Simulation summary

Cs2BaClI3 (Immm) was studied in BEEF-vdW, where its formation energy from the elements equals -2.02 eV per atom. Within HSE06, Pb4GeS4Se (R3m) is found to have a formation energy from the elements of -0.46 eV per atom. Within r2SCAN, BaSrAl2F10 (Imm2) is found to have a formation energy from the elements of -3.86 eV per atom. Au2CdSe4Si (I-42m, #121) was studied in WC, where its formation energy from the elements equals -0.19 eV per atom. Fe3NiPt2 (C2/m, #12) was studied in MACE-MPA-0 (machine-learned potential), where its formation energy from the elements equals -0.12 eV per atom. Au3Co2Cu5Fe2 (Cm, #8) was studied in PBEsol, where its formation energy from the elements equals 0.12 eV per atom. Within PET-OMat-S (machine-learned potential), Ag3IrNi4 (P3m1, #156) is found to have a formation energy from the elements of 0.19 eV per atom. Within PBEsol, O5TiW (Cm, #8) is found to have a formation energy from the elements of -2.52 eV per atom. Ti4AsSb2Bi (P2/m) was studied in r2SCAN (remark: doubtful: it includes the strain energy of another functional's geometry), where its formation energy from the elements equals -0.45 eV per atom. Ba4PtSeI2 (P2/m) was studied in MACE-MPA-0 (machine-learned potential), where its formation energy from the elements equals -1.48 eV per atom. Sn3Ta2Ti3Zr (Amm2, #38) was studied in optB88-vdW, where its formation energy from the elements equals -0.03 eV per atom. Within PET-MAD-S 1.6 (machine-learned potential), Ag3CuF8 (R-3m) is found to have a formation energy from the elements of -1.43 eV per atom. Within PBEsol, In2Se5Sr2 (Ima2, #46) is found to have a formation energy from the elements of -1.14 eV per atom. BaIr (Cmcm, #63) was studied in SCAN (remark: doubtful: it includes the strain energy of another functional's geometry), where its formation energy from the elements equals -0.31 eV per atom. BaPb6Pt2Sr (Amm2, #38) was studied in PBEsol, where its formation energy from the elements equals -0.42 eV per atom. H6MnNaTl (F-43m, #216) was studied in RPA@r2SCAN (remark: not the ground state; doubtful: it includes the strain energy of another functional's geometry), where its formation energy from the elements equals 0.15 eV per atom. IrCoNiSi6 (Imm2) was studied in MACE-MPA-0 (machine-learned potential), where its formation energy from the elements equals -0.46 eV per atom. LuNiSi (I41md) was studied in r2SCAN, where its formation energy from the elements equals -0.82 eV per atom. Within LDA, Cs4TiO4 (C2/m) (remark: doubtful: it includes the strain energy of another functional's geometry) is found to have a formation energy from the elements of -2.10 eV per atom. Ag4Au4Cd (I4/mmm, #139) was studied in HSE06, where its formation energy from the elements equals -0.10 eV per atom. In3AlN3P (P3m1) was studied in PBEsol, where its formation energy from the elements equals -0.19 eV per atom. Within HSE06, InGa2BP4 (R3m) is found to have a formation energy from the elements of -0.20 eV per atom. AgPd2Sn (P4/mmm, #123) was studied in PBEsol, where its formation energy from the elements equals -0.38 eV per atom. Within MACE-MPA-0 (machine-learned potential), HfPt5Y4 (P4/mmm, #123) is found to have a formation energy from the elements of -1.15 eV per atom.